CrMgMnSe3 (Cm), double counting: following, kelvin: 600
functional: PBEsol+DMFT at 600 K, paramagnetic
paramagnetic DFT+DMFT gap: 0.0 eV
maximum persistent local moment μ_loc (one Cartesian component, paramagnetic DMFT): 4.8 μ_B
largest equal-time local moment along one axis in DMFT: 4.80 μ_B

Mn2SiO4 (manganese(II) orthosilicate) (Imma), double counting: following, kelvin: 600
functional: PBEsol+DMFT at 600 K, paramagnetic
paramagnetic DFT+DMFT gap: 4.2 eV
maximum persistent local moment μ_loc (one Cartesian component, paramagnetic DMFT): 4.9 μ_B
largest equal-time local moment along one axis in DMFT: 4.88 μ_B

FeLi2O6Sb (R3), double counting: following, kelvin: 600
functional: PBEsol+DMFT at 600 K, paramagnetic
paramagnetic DFT+DMFT gap: 1.6 eV
maximum persistent local moment μ_loc (one Cartesian component, paramagnetic DMFT): 2.9 μ_B
largest equal-time local moment along one axis in DMFT: 3.19 μ_B

GaMnO5Sr2 (P4/mmm), double counting: following, kelvin: 600
functional: PBEsol+DMFT at 600 K, paramagnetic
paramagnetic DFT+DMFT gap: 2.8 eV
maximum persistent local moment μ_loc (one Cartesian component, paramagnetic DMFT): 3.9 μ_B
largest equal-time local moment along one axis in DMFT: 3.97 μ_B